First-principles data

| crystal | system | method | remark | G(products) − G(reactants) at 25 °C with each gas at 1 bar [eV] | G(products) − G(reactants) at 400 °C with each gas at 1 bar [eV] | G(products) − G(reactants) at 900 °C with each gas at 1 bar [eV] |
|---|---|---|---|---|---|---|
| a-SnO2 | reaction Sn-O + HCl → Sn-Cl + H-O of one molecule with one Sn-O bond, attack on Sn bonded to 6 O, cleaving one typical 2.05 Å bond to O that links 3 Sn, at 102° and 130° to that bond | r2SCAN+rVV10 | this method missed its lab check on reaction energies; a learned potential made the glass; other bonds change too; the search is unsure in glasses with a metal; the molecule falls apart with no barrier; includes a lasting rearrangement of the glass | 2.69 | 3.31 | 4.13 |
| a-Ta3N5 | reaction Ta-N + HBr → Ta-Br + H-N of one molecule with one Ta-N bond, one scissile bond of 1.9 Å selected for a low-lying transition state, with 6 N around the target Ta and 2 Ta around the leaving N, whose other bond is at 145° to it | r2SCAN+rVV10 | this method missed its lab check on reaction energies; a learned potential made the glass; other bonds change too; the search is unsure in glasses with a metal; the molecule splits at another bond first; the attacked bond doesn't fully break | 0.61 | 1.25 | 2.07 |
| a-AlN | reaction Al-N + CH3OH → Al-OCH3 + H-N of one molecule with one Al-N bond, for one 1.86 Å bond chosen for a low-energy transition state, attacked Al bonded to 4 N, leaving N bonded to 4 Al at 86°, 107° and 162° to that bond | r2SCAN+rVV10 | this method missed its lab check on reaction energies; a learned potential made the glass; other bonds change too; the search is unsure in glasses with a metal; the molecule falls apart with no barrier; the attacked bond doesn't fully break | 2.42 | 3.20 | 4.21 |
| a-Si4O5N2 | reaction Si-N + HCl → Si-Cl + H-N of one molecule with one Si-N bond, single site selected for low ETS, d(Si–N) = 1.75 Å, attacked Si bonded to 2 O + 2 N, leaving N to 3 Si, ∠Si–N–Si = 115° and 129° from this bond | r2SCAN+rVV10 | this method missed its lab check on reaction energies; a learned potential made the glass; the attacked bond doesn't fully break | 0.37 | 0.96 | 1.74 |
| SiO2 (amorphous, ordinary density, from bond switching) | reaction Si-O + HBr → Si-Br + H-O of one molecule with one Si-O bond, one scissile bond of 1.62 Å selected for a low-lying transition state, with 4 O around the target Si and 2 Si around the leaving O, whose other bond is at 122° to it | r2SCAN+rVV10 | this method missed its lab check on reaction energies; the glass is a bond-switching model; the attacked bond doesn't fully break | 0.95 | 1.55 | 2.32 |
| a-SiOCN containing 11 at.% H (Si40O40N18C10H14 cell) | reaction Si-N + H2S → Si-SH + H-N of one molecule with one Si-N bond, attack at Si bearing 2 O and 2 N, one 1.81 Å bond chosen as representative, leaving N attached to 3 Si with its other bonds 106° and 127° from it | r2SCAN+rVV10 | this method missed its lab check on reaction energies; the glass is a bond-switching model | 1.95 | 2.61 | 3.45 |